Calculated properties

AgCuGa2O4 (P-6m2), (0001)-plane biaxial strain: -3.6% / HSE06 / calculated VBM–CBM gap 1.75 eV
KIrO2 (P6_3/mmc) / PBEsol (remark: doubtful: two programs disagree under PBEsol) / volume per atom 12.7 Å^3/atom
ScInS2 (P63/mmc) / N12 / calculated VBM–CBM gap 0.48 eV
AgCuGa2S2Te2 (C2) / PBEsol / me* 0.06 m_e
SrLaZn3In (P3m1) / MACE-MPA-0 (machine-learned potential) / C44 21.87 GPa / isotropic Poisson ratio (VRH) 0.225 / aggregate compressional wave velocity VP 3.452 km s⁻¹ / polycrystalline shear wave velocity 2.057 km s⁻¹ / Debye temperature from elastic constants 229.0 K
Au2P2Se3S (P1) / HSE06+D3(BJ) (remark: doubtful) / calculated VBM–CBM gap 0.27 eV
lutetium tantalate (LuTaO4) (I4_1/a), lattice fixed to that of LuVO4 / PBEsol (remark: without LO-TO splitting) / top zone-centre optical mode 828 cm^-1
Hf2NbBi (P4/mmm) / HSE06 (remark: without LO-TO splitting) / top zone-centre optical mode 200 cm^-1
AuMn2Zn (I-4m2) / r²SCAN (remark: not the ground state) / volume per atom 15.4 Å^3/atom
Ta2NbW3C3 (P3m1) / PBEsol / calculated VBM–CBM gap 0.00 eV
Sr2Lu2Cu2Se3S3 (Cm), -1.5% strain applied along the [010] axis / HSE06 / calculated minimum direct band gap 2.177 eV
Pb3GeSn2S2Se4 (Amm2) / r²SCAN (remark: doubtful: the gap is so narrow that the bands may be inverted) / me* 0.68 m_e
Mg4Pt3AuGa2 (C2), (001)-plane biaxial strain: +1% / PBEsol / lowest ω_opt(Γ) (< 0 if imaginary) 49.11 cm^-1
MgCd2SeTe2 (P3m1) / PBEsol / length of lattice vector a 4.475 Å / unit-cell parameter c 10.92 Å / density ρ 5.114 g cm⁻³ / mean NN distance 2.716 Å
MnGa2S3O (P1) / mBJ / highest spin moment of any atom 4.366 μ_B
MgZnSb2O7 (C2) / PBEsol / ε(0) 10.8
indium arsenate (InAsO4) (I4_1/a) / HSE06 / calculated minimum direct band gap 3.530 eV
MoFe2ScN (P4/mmm), lattice fixed to that of MoFe2GaN / r²SCAN / D(E) averaged from about 0.2 eV below to about 0.2 eV above EF 0.501 states/eV per atom / spin polarization around the Fermi energy -73.62 % / highest spin moment of any atom 2.186 μ_B
Si3C (R3m) / PBEsol / volume per atom 14.2 Å^3/atom
FeNi2Te4 (C2/m), pressure: 7.5 GPa / PET-OMat-S (machine-learned potential) (remark: without LO-TO splitting) / top zone-centre optical mode 236 cm^-1
BaLaAuS2Se (Cmcm) / PET-MAD-S 1.6 (machine-learned potential) / volume per atom 27.5 Å^3/atom
GST124 (GeSb2Te4) (R3m) / optB86b-vdW / volume per atom 31.6 Å^3/atom
TaAg2In (P4mm) / PET-OMAD-S (machine-learned potential) / lowest ω_opt(Γ) (< 0 if imaginary) 74.13 cm^-1
CuAg3 (Pm-3m) / r²SCAN / ρ(300 K) 2.5 μΩ cm
Ti4Pt4Ge3Si (Amm2) / PET-OMAD-S (machine-learned potential) / arithmetic mean of the Voigt and Reuss shear moduli 61.00 GPa / isotropic Young's modulus in the Voigt–Reuss–Hill (VRH) scheme 162.2 GPa / isotropic Poisson ratio (VRH) 0.330 / aggregate compressional wave velocity VP 4.936 km s⁻¹ / polycrystalline shear wave velocity 2.488 km s⁻¹ / Debye temperature from elastic constants 322.4 K
cubic titanium carbide, -0.75% strain applied along the [001] axis / HSE03 / lowest ω_opt(Γ) (< 0 if imaginary) 527.2 cm^-1
Pd3Si2 (P-3m1) / LDA / volume per atom 14.5 Å^3/atom
SrLaAgSe3 (Cmcm) / r²SCAN / density ρ 5.686 g cm⁻³ / mean NN distance 2.786 Å / length of lattice vector a 4.295 Å / unit cell dimension b 13.91 Å / unit-cell parameter c 11.17 Å / ⟨dNN⟩ (La site, 6-fold coordination) 3.041 Å
LuHfSbO6 (P312) / SevenNet-0+D3(BJ) (machine-learned potential) / lowest ω_opt(Γ) (< 0 if imaginary) 87.80 cm^-1
K2BiF6 (P-3m1) / SevenNet-0 (machine-learned potential) / arithmetic mean of the Voigt and Reuss shear moduli 9.37 GPa / isotropic Young's modulus in the Voigt–Reuss–Hill (VRH) scheme 24.34 GPa / C11 37.85 GPa / C12 12.81 GPa / C13 13.20 GPa / C33 28.84 GPa
CaHfGeO5 (C2/c), (001)-plane biaxial strain: +1% / HSE06 / calculated minimum direct band gap 5.605 eV
Cd4Zn4S7Se (P3m1), lattice fixed to that of Mg4Zn4S7Se / PBEsol (remark: doubtful) / mean electronic dielectric constant ε∞ 6.451 / orientationally averaged refractive index in the long-wavelength limit 2.540